Simulation summary

Compound	System	Theory	Result
transition state 2 for aqueous-phase rupture of the Si–O bond by H₂O in a SiF3-OSi(OH)3 cluster representing SiO2	no further explicit waters, etchant at 1 mol/L, associative path; at this point: H transfer	ωB97M-V/SMD//B3LYP-D4	Wiberg bond index (WBI) for the Si-O bond to the departing group 0.44; charge of the central Si in Knizia's intrinsic atomic orbital scheme 2.08 e; intrinsic atomic orbital (IAO) charge of the departing oxygen -0.96 e
fourth transition state in the aqueous cleavage of the Si-O bond of SiF3-OZr(OH)3 (a cluster model of a silicate of Zr) by F⁻	3 further explicit waters, etchant at 1 mol/L, associative path; at this point: Si-O breaks	ωB97M-V/SMD//B3LYP-D4	Wiberg bond index (WBI) for the Si-O bond to the departing group 0.07; charge of the central Si in Knizia's intrinsic atomic orbital scheme 2.03 e; intrinsic atomic orbital (IAO) charge of the departing oxygen -0.90 e
second transition state in the aqueous cleavage of the Si-O bond of Si(CH3)(OH)2-OSiH3 (a cluster model of a low-k organosilicate) by water (helped by F⁻)	3 further explicit waters, etchant at 1 mol/L, associative path; at this point: Si-O breaks and H transfer	ωB97M-V/SMD//B3LYP-D4	Wiberg bond index (WBI) for the Si-O bond to the departing group 0.33; intrinsic atomic orbital (IAO) charge of the departing oxygen -0.94 e
the intermediate in the aqueous cleavage of the Si-O bond of Si(OSiH3)(OH)F-OSiH3 (a cluster model of SiO2) by water (helped by NH3)	3 further explicit waters, etchant at 1 mol/L, associative path; at this point: adduct	ωB97M-V/SMD//B3LYP-D4	Wiberg bond index (WBI) for the Si-O bond to the departing group 0.52; charge of the central Si in Knizia's intrinsic atomic orbital scheme 1.90 e; intrinsic atomic orbital (IAO) charge of the departing oxygen -1.02 e
third transition state in the aqueous cleavage of the Si-O bond of Si(OSiH3)(OH)2-OH (a cluster model of SiO2) by two HF	3 further explicit waters, etchant at 1 mol/L, its parts already together, associative path; at this point: Si-O breaks and H transfer	ωB97M-V/SMD//B3LYP-D4	Wiberg bond index (WBI) for the Si-O bond to the departing group 0.21; charge of the central Si in Knizia's intrinsic atomic orbital scheme 1.96 e; intrinsic atomic orbital (IAO) charge of the departing oxygen -0.75 e
the first transition state in the aqueous cleavage of the Si-O bond of Si(OH)2-O in the ring Si(OH)2O(SiH2O) (a cluster model of strained SiO2) by H2PO4⁻	3 further explicit waters, etchant at 1 mol/L, associative path; at this point: Si-O forms	ωB97M-V/SMD//B3LYP-D4	Wiberg bond index (WBI) for the Si-O bond to the departing group 0.65; charge of the central Si in Knizia's intrinsic atomic orbital scheme 1.91 e; intrinsic atomic orbital (IAO) charge of the departing oxygen -1.05 e; Wiberg index for the partially formed Si-O bond 0.09
fourth intermediate in the aqueous cleavage of the Si-O bond of SiF3-OSiH3 (a cluster model of SiO2) by F⁻	4 further explicit waters, etchant at 1 mol/L, associative path; at this point: adduct	ωB97M-V/SMD//B3LYP-D4	Wiberg bond index (WBI) for the Si-O bond to the departing group 0.35; charge of the central Si in Knizia's intrinsic atomic orbital scheme 1.97 e; intrinsic atomic orbital (IAO) charge of the departing oxygen -0.84 e
the second intermediate in the aqueous cleavage of the Si-O bond of SiF3-OB(OH)2 (a cluster model of borosilicate glass) by acid hydrolysis with H3O⁺	3 further explicit waters, etchant at 1 mol/L, associative path; at this point: adduct	ωB97M-V/SMD//B3LYP-D4	Wiberg bond index (WBI) for the Si-O bond to the departing group 0.65
TS3 structure on the aqueous-phase pathway for Si–O scission of SiF3-OSi(OH)3 (a molecular model of SiO2) by the HF2⁻ anion	no further explicit waters, etchant at 1 mol/L, associative path; at this point: Si-O breaks	ωB97M-V/SMD//B3LYP-D4	Wiberg bond index (WBI) for the Si-O bond to the departing group 0.04; charge of the central Si in Knizia's intrinsic atomic orbital scheme 2.08 e; intrinsic atomic orbital (IAO) charge of the departing oxygen -0.90 e
the second intermediate in the aqueous cleavage of the Si-O bond of Si(CH3)F2-OSiH3 (a cluster model of a low-k organosilicate) by H3PO4	3 further explicit waters, etchant at 1 mol/L, associative path; at this point: adduct	ωB97M-V/SMD//B3LYP-D4	Wiberg bond index (WBI) for the Si-O bond to the departing group 0.32; charge of the central Si in Knizia's intrinsic atomic orbital scheme 1.88 e; intrinsic atomic orbital (IAO) charge of the departing oxygen -0.85 e
first transition state of Si-O bond breaking in the wet etching of SiO2 by aqueous HF2⁻ (cluster model SiF3-OSi(OH)3)	6 further explicit waters, etchant at 1 mol/L, associative path; at this point: Si-F forms	ωB97M-V/SMD//B3LYP-D4	Wiberg bond index (WBI) for the Si-O bond to the departing group 0.77; charge of the central Si in Knizia's intrinsic atomic orbital scheme 2.09 e; intrinsic atomic orbital (IAO) charge of the departing oxygen -1.02 e; Wiberg index for the partially formed Si-F bond 0.18
transition state 2 for aqueous-phase rupture of the Si–O bond by H₂O in a Si(OH)2F-OSiH3 cluster representing SiO2	2 further explicit waters, in pure water, associative path; at this point: H transfer	ωB97M-V/SMD//B3LYP-D4	Wiberg bond index (WBI) for the Si-O bond to the departing group 0.55; charge of the central Si in Knizia's intrinsic atomic orbital scheme 1.92 e; intrinsic atomic orbital (IAO) charge of the departing oxygen -1.03 e
second transition state in the aqueous cleavage of the Si-O bond of Si(OH)3-OSi(CH3)3 (a cluster model of a silylated oxide or low-k film) by H3PO4	3 further explicit waters, etchant at 1 mol/L, associative path; at this point: H transfer	ωB97M-V/SMD//B3LYP-D4	Wiberg bond index (WBI) for the Si-O bond to the departing group 0.71; charge of the central Si in Knizia's intrinsic atomic orbital scheme 1.88 e; intrinsic atomic orbital (IAO) charge of the departing oxygen -1.01 e
intermediate in the aqueous cleavage of the Si-O bond of Si(OH)3-OH by acid hydrolysis with H3O⁺	1 further explicit water, etchant at 1 mol/L, associative path; at this point: adduct	ωB97M-V/SMD//B3LYP-D4	Wiberg bond index (WBI) for the Si-O bond to the departing group 0.46; charge of the central Si in Knizia's intrinsic atomic orbital scheme 1.92 e; intrinsic atomic orbital (IAO) charge of the departing oxygen -0.70 e
intermediate along the hydrolytic pathway breaking the Si-O bond of Si(OH)F2-OSi(OH)3 (cluster model for SiO2) by water, aided by NH3, in aqueous medium	3 further explicit waters, etchant at 1 mol/L, associative path; at this point: adduct	ωB97M-V/SMD//B3LYP-D4	Wiberg bond index (WBI) for the Si-O bond to the departing group 0.67; charge of the central Si in Knizia's intrinsic atomic orbital scheme 1.95 e; intrinsic atomic orbital (IAO) charge of the departing oxygen -1.03 e